Simulation summary

InGaAlN3 (P3m1), neutral hydrogen interstitial (H(i)), 24-atom supercell, elemental reference states; PBE+D3(BJ) (remark: doubtful: it includes the strain energy of another functional's geometry); formation energy 1.88 eV
Zn3S2Se (Imm2), (010) facet, 17.3 Å thick; PBEsol; surface formation energy 0.54 J m-2
P (Cmce), neutral P vacancy, 48-atom cell, from the pure elements; r2SCAN (remark: doubtful: it includes the strain energy of another functional's geometry); formation energy 1.44 eV
vacancy-ordered double perovskite Rb2SnBr6 (Fm-3m), tellurium incorporated on the bromine sublattice (Te(Br)), x_Te = 16.7%; HSE03; calculated largest Eg near the Fermi energy 1.641 eV; calculated energy of the lowest unoccupied state relative to the highest occupied state 0.000 eV; net spin magnetisation per cell 1.016 Bohr magnetons; maximum local spin moment 0.500 Bohr magnetons
Cu2InAlO4 (P-3m1), (11-20) surface, 4.6 Å film; PBEsol; ionization potential 4.54 eV
WMoS2Se2 (Pm); LDA; hole effective mass (harmonic mean over directions) 0.820 m0
2H-TaS2, 2D slab, 1-layer; MS2; calculated band gap 0.00 eV
Ti2NbCN2 (P-3m1), (10-10) facet, 5.3 Å thick; PBE; work function 3.93 eV
WSiC2 (P3m1), neutral carbon vacancy (V(C)) (next to 1 Si and 3 W), 36-atom supercell, elemental reference states; MS2 (remark: doubtful: it includes the strain energy of another functional's geometry); formation energy -0.06 eV
rock salt SrS, (110) facet, 12.8 Å thick; PBEsol; calculated direct band gap 2.229 eV [experimental value: bulk SrS (NaCl type, Fm-3m): smallest direct gap 4.83 eV (single crystal, 2 K, direct gap at X point)]
ZrWSi (Ima2), (010) facet, 12.5 Å thick; PBEsol; DOS near EF (about ±0.2 eV) 0.789 states/eV per atom
LaAg2Mg (Fm-3m); PBE; calculated band gap 0.00 eV